r2SCAN run on ZrCoGe (Pnma), (201) surface finished: specific surface energy = 2.01 J/m2
r2SCAN run on Sr3CaN2Cl2 (Cm), (010) surface finished: specific surface energy = 0.86 J/m2
r2SCAN run on (102) BaLa2ZnO5 surface (I4/mcm) finished: specific surface energy = 0.97 J/m2
r2SCAN run on CoPtSn4 (P4/mmm), (201) surface, no spin finished: specific surface energy = 0.79 J/m2
r2SCAN run on Sc2CuGa8 (P4/mmm), (001) surface finished: specific surface energy = 1.06 J/m2
r2SCAN+rVV10 run on (10-1) AgTa2Te4 surface (Pm) finished: specific surface energy = 0.44 J/m2
r2SCAN+rVV10 run on InTe (Fm-3m), (210) surface finished: specific surface energy = 0.45 J/m2
r2SCAN run on (331) Nd2Pt2O7 surface (Fd-3m) (remark: may be polar) finished: specific surface energy = 1.55 J/m2
r2SCAN+rVV10 run on (110) PrPd2Sn4 surface (Cmcm) finished: specific surface energy = 1.08 J/m2
r2SCAN run on (110) rock-salt SnSb surface (Fm-3m) finished: specific surface energy = 0.51 J/m2
r2SCAN run on (001) LiTaSiO5 surface (P21/c) finished: specific surface energy = 1.21 J/m2
r2SCAN run on (121) orthorhombic antiperovskite Sr3SiO surface finished: specific surface energy = 0.70 J/m2
r2SCAN run on (010) Sc5AsTe5 surface (C2/m) finished: specific surface energy = 0.35 J/m2
r2SCAN+rVV10 run on BaZn2O3 (Immm), (112) surface finished: specific surface energy = 1.14 J/m2
r2SCAN run on (111) LiCaP surface (Pnma) finished: specific surface energy = 0.94 J/m2
r2SCAN run on (01-14) Sc3PtCu2 surface (P-3m1) finished: specific surface energy = 1.39 J/m2
r2SCAN run on (112) MnGaGe surface (P4/nmm) finished: specific surface energy = 1.06 J/m2
r2SCAN run on (0001) Mg3BiSb surface (P3m1) finished: specific surface energy = 0.37 J/m2
r2SCAN run on Hg2CdS3 (Cc), (010) surface (remark: perhaps lowered by a distortion) finished: specific surface energy = 0.33 J/m2
r2SCAN+rVV10 run on (010) Na5AsSe4Br2 surface (Amm2) finished: specific surface energy = 0.33 J/m2
r2SCAN run on Pb2Sb2O7 (Ima2), (101) surface finished: specific surface energy = 0.95 J/m2
r2SCAN run on (001) AgAl5Se8 surface (P-42m) (remark: may be polar) finished: specific surface energy = 0.47 J/m2
r2SCAN+rVV10 run on (010) ScGeTe4 surface (Cmc21) finished: specific surface energy = 0.20 J/m2
r2SCAN run on (151) Ho2Pt8B surface (Amm2) finished: specific surface energy = 1.51 J/m2